First-principles data

r²SCAN predicts that tetragonal AlCo5Mg2B2 (P4/mbm) has a nearest neighbours (Co–B) of 2.00 Å, a nearest neighbours (Co–Al) of 2.45 Å and a nearest neighbours (Mg–B) of 2.48 Å.
r²SCAN+rVV10 predicts that rhombohedral Ba4N2IBr (R-3m) has a quadrupole coupling size (I) of 237 MHz, a highest NQR line (I) of 71.2 MHz, a field gradient Vzz (Br) of 4.39 ×10²¹ V/m², a field gradient's asymmetry (Br) of 0.00, a quadrupole coupling size (Br) of 32.7 MHz and a highest NQR line (Br) of 16.4 MHz.